First-principles data

formula & space group & system & method & remark & result \\
\hline
Ni5Sb2 & #2 & Bi_Sb center (10-fold site), 1/8 substitution & r²SCAN & - & lattice parameter a 5.427 Å; unit cell dimension b 6.095 Å; length of lattice vector c 6.973 Å; ⟨dNN⟩ (dopant site, 10-fold coordination) 2.659 Å; relative change in volume per atom 1.039 % \\
Cr5Mn & - & (100) film, about 13 Å thick ({100} on the underlying cubic axes) & PBEsol & doubtful & magnetic moment 0.4 μ_B/atom \\
Mo2Ga2C & #194 & Ni_Ga center, 1/16 substitution & r²SCAN & - & DOS within ~0.4 eV of EF 0.472 states/eV per atom \\
AgInSO & #10 & - & PBEsol & - & maximum zone-centre phonon frequency ω_max of the modelled cell 490.1 cm⁻¹ \\
La2Pd3Ga4Sn & P-4m2 & neutral Ga interstitial, 30-atom cell, from the pure elements & HSE06 & doubtful: it includes the strain energy of another functional's geometry & formation enthalpy 0.9 eV \\
ordered NaIn0.5Ga0.5S2 & #82 & - & PBEsol & - & total (electronic + ionic) dielectric constant 8 \\
Zr2Fe3Ni & #166 & Fe_Ni^0 center, supercell size: 24 atoms & PBEsol & not the ground state & mean outward relaxation of the nearest neighbours around the defect -0.013 Å; largest host-atom relaxation distance 0.019 Å \\
Mg5Ag4Cu(110) surface & #123 & film thickness 9.1 Å & SG4 & doubtful: it includes the strain energy of another functional's geometry & surface energy σ 1.1 J m⁻² \\
RbAu2PSe4(100) surface & #23 & film thickness 12.8 Å & r²SCAN & - & ionization potential 5.0 eV \\
Ni2In3 & P-3m1 & Ta substituting for Ni, 1 in 12 & PBEsol & doubtful & energy of substitution 2.3 eV \\
CaLa2Te3 & - & (10-10) film, about 12 Å thick ({211} on the underlying cubic axes), with Ce for the outermost La & PBEsol & - & magnetic moment 0.2 μ_B/atom \\
YSc2Pd4Zn & #166 & - & PET-OMAD-S (machine-learned potential) & - & volume per atom 17 Å³/atom \\